DFT results

a near-interface Si DB (back bonds to 2 Si + 1 O) in HfO₂/SiO₂/Si(001) model 2 (0.5 Å into the Si from interface 1, the upper (001) face of Si against SiO2, total charge 0, reaction: Si• + HCl → Si-Cl + H) was studied in LC-ωPBE (remark: one path at one site in one model; not checked against measurements), where its formation energy of the initial state from the neutral dangling bond and gas-phase HCl equals 0.01 eV, its TS energy referenced to the separated reactants, neutral dangling bond and gas-phase HCl equals 0.81 eV, its final-state energy relative to the isolated neutral dangling bond and gas-phase HCl equals 0.01 eV and its total-energy change from separated reactants to separated products equals -0.06 eV. Within r²SCAN, a C3≡Si• dangling bond near the SiO₂/4H-SiC polar-face interfaces, model 3 (0.6 Å into the 4H-SiC from interface 1, the Si face, (0001), of 4H-SiC against SiO2, total charge 0, reaction: Si• + HCl → Si-Cl + H) (remark: one path at one site in one model; the released atom ends up bonded, not free; not checked against measurements) is found to have a formation energy of the initial state from the neutral dangling bond and gas-phase HCl of 0.12 eV, a TS energy referenced to the separated reactants, neutral dangling bond and gas-phase HCl of 0.64 eV and a final-state energy relative to the isolated neutral dangling bond and gas-phase HCl of -2.29 eV.